Simulation summary

We ran Ziman's formula (on r2SCAN's electron-phonon coupling, with PBEsol's spin-orbit correction) on ScPdSn (P-62c) and found that its rise of the phonon-limited resistivity with temperature at 300 K is 0.348 % per K.

We ran Ziman's formula (on r2SCAN's electron-phonon coupling, with PBEsol's spin-orbit correction) on Pt2PdSi (C2/m) (spin-orbit: if heavy) and found that its rise of the phonon-limited resistivity with temperature at 300 K is 0.353 % per K.

We ran Ziman's formula (on r2SCAN's electron-phonon coupling, with PBEsol's spin-orbit correction) on Ti2Ta2C3 (C2/m, No. 12) and found that its rise of the phonon-limited resistivity with temperature at 300 K is 0.460 % per K.

We ran Ziman's formula (on r2SCAN's electron-phonon coupling, with PBEsol's spin-orbit correction) on D022 TaNi3 and found that its rise of the phonon-limited resistivity with temperature at 300 K is 0.374 % per K.

When Ta2Nb2C3 (R-3m, No. 166) (spin-orbit: if heavy) is calculated with Ziman's formula (on r2SCAN's electron-phonon coupling, with PBEsol's spin-orbit correction), the rise of the phonon-limited resistivity with temperature at 300 K is 0.423 % per K.

When Sc3PtCu2 (P-3m1, No. 164) (spin-orbit: if heavy) is calculated with Ziman's formula (on r2SCAN's electron-phonon coupling, with PBEsol's spin-orbit correction), the rise of the phonon-limited resistivity with temperature at 300 K is 0.352 % per K.

We ran Ziman's formula (on r2SCAN's electron-phonon coupling, with PBEsol's spin-orbit correction) on Sr2LuPt7P3 (I-4m2, No. 119) and found that its rise of the phonon-limited resistivity with temperature at 300 K is 0.365 % per K.

We ran Ziman's formula (on r2SCAN's electron-phonon coupling, with PBEsol's spin-orbit correction) on LuNi2B2C (I4/mmm, No. 139) and found that its rise of the phonon-limited resistivity with temperature at 300 K is 0.411 % per K.

When B2 IrAl is calculated with Ziman's formula (on r2SCAN's electron-phonon coupling, with PBEsol's spin-orbit correction), the rise of the phonon-limited resistivity with temperature at 300 K is 0.381 % per K.